crystal, space group, system, theory, result
BaMgPd2In2, "P-3m1, no. 164", -, r2SCAN, electronic density of states near the Fermi level (within about 0.2 eV) 0.530 states/eV per atom
Ti2CuAl3, "P3m1, no. 156", -, HSE06, electronic density of states near the Fermi level (within about 0.2 eV) 0.392 states/eV per atom
Zr2Si2TeSe, "P4mm, no. 99", -, sX-LDA, electronic density of states near the Fermi level (within about 0.2 eV) 0.072 states/eV per atom
Mo4CoSi, I422, -, BLYP, electronic density of states near the Fermi level (within about 0.2 eV) 1.028 states/eV per atom
omega-phase Zr, -, -, SCAN+rVV10, electronic density of states near the Fermi level (within about 0.2 eV) 0.923 states/eV per atom; mean carrier speed at the Fermi energy 3.425 10⁵ m/s
TiFeNiAl, "F-43m, no. 216", +4.5% biaxial strain in the (001) plane, mBEEF, electronic density of states near the Fermi level (within about 0.2 eV) 0.378 states/eV per atom; mean carrier speed at the Fermi energy 3.389 10⁵ m/s; spin polarisation near the Fermi level 74.31 %; largest local spin magnetic moment μ_spin 1.218 μ_B; ΔE vs. the undeformed cell 38.11 meV per atom; average in-plane stress (tensile positive) 11.00 GPa
Au6InSn, "Fm-3m, no. 225", -, HSE06, electronic density of states near the Fermi level (within about 0.2 eV) 0.241 states/eV per atom
Ti6GaSi, "Pm-3, no. 200", -, HISS, electronic density of states near the Fermi level (within about 0.2 eV) 1.028 states/eV per atom
ScNi4Ag, "F-43m, no. 216", -, HSE06, electronic density of states near the Fermi level (within about 0.2 eV) 0.397 states/eV per atom
Rb2NbF4, "I4/mmm, no. 139", on the lattice of Cs2NbF4, HSE06, electronic density of states near the Fermi level (within about 0.2 eV) 0.736 states/eV per atom
HfZrMo4, "F-43m, no. 216", -, HSE06, electronic density of states near the Fermi level (within about 0.2 eV) 0.390 states/eV per atom
PtGe2, "Pnnm, no. 58", on the lattice of PtSi2, LDA, electronic density of states near the Fermi level (within about 0.2 eV) 0.315 states/eV per atom